Zn3Ni2Ge (Fd-3m) was studied in revTPSS, where its density equals 8.38 g/cm³ and its total DOS at the Fermi energy equals 0.32 per eV per atom. Experimentally, Zn3Ni2Ge (Fd-3m) has a density of 7.96 g/cm³ (Ni2SiZn3 type, X-ray density, X-ray diffraction). SnGe2As3 (P-3m1) was studied in r2SCAN+rVV10, where its density equals 6.57 g/cm³, its energy above the convex hull of competing phases equals 130 meV/atom, its cohesive energy per atom equals 3.40 eV/atom and its total DOS at the Fermi energy equals 0.29 per eV per atom. Within r²SCAN, C15 Ni2Pu is found to have a density of 13.46 g/cm³, an energy above the convex hull of competing phases of -66 meV/atom, a cohesive energy per atom of 4.49 eV/atom and a total DOS at the Fermi energy of 0.51 per eV per atom. Experiment gives Ni2Pu (Fd-3m) a density of 13.1 g/cm³ (Cu2Mg type, X-ray). Pt4La5 (C2/m) was studied in r²SCAN, where its density equals 9.01 g/cm³, its energy above the convex hull of competing phases equals 25 meV/atom, its cohesive energy per atom equals 5.84 eV/atom and its total DOS at the Fermi energy equals 0.70 per eV per atom. Within r²SCAN, LaNi3In6 (Pmmn) is found to have a density of 8.29 g/cm³, an energy above the convex hull of competing phases of 13 meV/atom, a cohesive energy per atom of 3.59 eV/atom and a total DOS at the Fermi energy of 0.42 per eV per atom. InCo2Ge (Fm-3m) was studied in r²SCAN, where its density equals 9.36 g/cm³, its energy above the convex hull of competing phases equals 257 meV/atom, its cohesive energy per atom equals 3.73 eV/atom and its total DOS at the Fermi energy equals 0.36 per eV per atom. Within r²SCAN, rutile-type silica is found to have a density of 4.27 g/cm³, an energy above the convex hull of competing phases of 143 meV/atom and a cohesive energy per atom of 6.33 eV/atom. Experiment gives it a density of 4.28 g/cm³ (stishovite, ambient conditions) and a cohesive energy of 1809.7 kJ/mol (stishovite, 298 K, enthalpy of atomisation from thermochemical data). strontium peroxide (I4/mmm) was studied in r2SCAN+rVV10, where its density equals 4.83 g/cm³, its energy above the convex hull of competing phases equals -113 meV/atom and its cohesive energy per atom equals 4.71 eV/atom. Measurements on SrO2 (I4/mmm) find a density of 4.71 g/cm³ (tetragonal, X-ray density). Within r2SCAN+rVV10, BiK3O4 (P-1) is found to have a density of 4.39 g/cm³, an energy above the convex hull of competing phases of 12 meV/atom and a cohesive energy per atom of 3.57 eV/atom. BaMg2Ag9 (I41/amd) was studied in r²SCAN, where its density equals 7.85 g/cm³, its energy above the convex hull of competing phases equals 32 meV/atom, its cohesive energy per atom equals 2.74 eV/atom and its total DOS at the Fermi energy equals 0.38 per eV per atom. Ag4Cu8Sb4SiTe16 (P1) (no spin) was studied in r2SCAN+rVV10, where its density equals 6.41 g/cm³, its cohesive energy per atom equals 3.09 eV/atom and its total DOS at the Fermi energy equals 0.361 per eV per atom. Ag32HfY31 (Im-3m) was studied in r²SCAN, where its density equals 7.00 g/cm³, its energy above the convex hull of competing phases equals 11 meV/atom, its cohesive energy per atom equals 3.84 eV/atom and its total DOS at the Fermi energy equals 0.59 per eV per atom. Within r2SCAN+rVV10, Nb2Ni5Te6 (P-1) is found to have a density of 7.81 g/cm³, an energy above the convex hull of competing phases of 22 meV/atom, a cohesive energy per atom of 4.45 eV/atom and a total DOS at the Fermi energy of 0.47 per eV per atom. Th4C2O (C2/m) was studied in r²SCAN, where its density equals 11.11 g/cm³, its energy above the convex hull of competing phases equals 73 meV/atom, its cohesive energy per atom equals 7.06 eV/atom and its total DOS at the Fermi energy equals 0.62 per eV per atom. Within r²SCAN, RuBe8Sn3Si4P16 (I-4) is found to have a density of 3.30 g/cm³, an energy above the convex hull of competing phases of 80 meV/atom and a cohesive energy per atom of 4.06 eV/atom. Within r²SCAN, Er2CoGa3 (P63/mmc) is found to have a density of 8.92 g/cm³, an energy above the convex hull of competing phases of -4 meV/atom and a total DOS at the Fermi energy of 0.32 per eV per atom. Within r²SCAN, RuNb15N16 (Cm) (no spin) is found to have a density of 8.35 g/cm³, a cohesive energy per atom of 6.78 eV/atom and a total DOS at the Fermi energy of 0.243 per eV per atom. Mn4ZrCaSi4 (P4/mmm) was studied in r²SCAN, where its density equals 5.03 g/cm³, its energy above the convex hull of competing phases equals 44 meV/atom, its cohesive energy per atom equals 4.45 eV/atom and its total DOS at the Fermi energy equals 0.36 per eV per atom. Within r²SCAN, MAX-phase SnHf2N is found to have a density of 12.24 g/cm³, an energy above the convex hull of competing phases of 65 meV/atom, a cohesive energy per atom of 6.28 eV/atom and a total DOS at the Fermi energy of 0.37 per eV per atom. Within r2SCAN+rVV10, TbRhCd2 (Cmcm) is found to have a density of 9.75 g/cm³, an energy above the convex hull of competing phases of 4 meV/atom and a total DOS at the Fermi energy of 0.55 per eV per atom. Rh2PtSn4 (R-3m) was studied in r²SCAN, where its density equals 10.21 g/cm³, its energy above the convex hull of competing phases equals 33 meV/atom, its cohesive energy per atom equals 4.69 eV/atom and its total DOS at the Fermi energy equals 0.36 per eV per atom. BeMgTe2 (I-42d) was studied in r²SCAN, where its density equals 4.32 g/cm³, its energy above the convex hull of competing phases equals 39 meV/atom and its cohesive energy per atom equals 3.24 eV/atom. Within HSE, V8InCa7O16 (C2) is found to have a density of 4.68 g/cm³ and an energy above the convex hull of competing phases of 118 meV/atom. Sn2Zn2Eu (P4/nmm) was studied in r2SCAN+rVV10, where its density equals 7.44 g/cm³, its energy above the convex hull of competing phases equals 25 meV/atom, its cohesive energy per atom equals 2.96 eV/atom and its total DOS at the Fermi energy equals 0.20 per eV per atom.